compound  symmetry  system  experimental value  theory  remark  result
SrTe2  No. 140  -  -  rev-vdW-DF2  -  net magnetic moment μ 0.00 Bohr magnetons per atom
ScIn3S6  I41/amd  -  -  r2SCAN+rVV10  -  net magnetic moment μ 0.00 Bohr magnetons per atom
Y3Zr2N4  No. 164  -  -  r2SCAN meta-GGA  -  volumetric mass density 6.13 g cm⁻³; energy above the convex hull of competing phases 45 meV per atom; cohesive energy per atom 6.49 eV per atom; electronic density of states at the Fermi level N(E_F) 0.22 per eV per atom
Be2SnSiSb4  No. 82  -  -  r2SCAN meta-GGA  -  lattice contribution to the thermal conductivity at room temperature, maximized over direction (Boltzmann equation, r2SCAN functional) 27.02 W/mK
Na6WP4  No. 186  -  -  r2SCAN meta-GGA  -  E_form -0.55 eV per atom
FeWO4 (iron tungstate)  No. 2  -  FeWO4 (P2/c): formation enthalpy -276 kcal/mol (298 K)  r2SCAN+U  -  E_form -2.04 eV per atom
double perovskite barium magnesium tungstate  -  (100) surface plane  -  r2SCAN meta-GGA  -  surface energy σ 1.30 J/m2
molybdenum trioxide-II  No. 11  -  -  r2SCAN+D4  -  net magnetic moment μ 0.00 Bohr magnetons per atom
SnS2  Fd-3m  (210) surface  SnS2 (P-3m1): ionisation energy 6.44 eV (single crystal, 300 K, slight surface contamination, possible band bending, XPS)  r2SCAN meta-GGA  -  VBM depth below vacuum 6.03 eV
SrAg5  No. 191  -  -  r2SCAN meta-GGA  -  r2SCAN resistivity of a square wire of width 8 nm at room temperature, including any spin-orbit correction 12.2 μΩ-cm; electron Drude lifetime τ_D at room temperature from r2SCAN, with spin–orbit correction if any 15.3 fs; r2SCAN Ziman electron-phonon resistivity at 77 K, SOC-corrected where applicable 1.64 μΩ-cm; plasma energy ħω_p calculated with r2SCAN, including any SOC shift 6.51 eV; (1/ρ)(dρ/dT) of the phonon-limited resistivity at room temperature in r2SCAN with any SOC correction 0.342 % per K; ρ_max/ρ_min over directions (r2SCAN, SOC-corrected where applicable) 2.26
Ga2Te5  I4/m  -  -  r2SCAN meta-GGA  -  ion-clamped dielectric constant (r²SCAN) 13.10
InAlO2  No. 166  -  -  r2SCAN+rVV10  without scattering by electrons; metallic, and in good metals electrons carry most of the heat; the lattice part leaves out scattering by electrons, so may be too high  r2SCAN phonon thermal conductivity in the a direction at room temperature from Boltzmann transport theory 46.45 W/mK; phonon thermal conductivity along b at room temperature from r²SCAN Boltzmann transport calculations 46.45 W/mK; c-axis lattice thermal conductivity at room temperature from the Boltzmann transport equation with r2SCAN 26.55 W/mK; r2SCAN-BTE orientationally averaged lattice thermal conductivity at room temperature in the isotopically pure limit 39.89 W/mK; lattice contribution to the thermal conductivity at room temperature, maximized over direction (Boltzmann equation, r2SCAN functional) 46.45 W/mK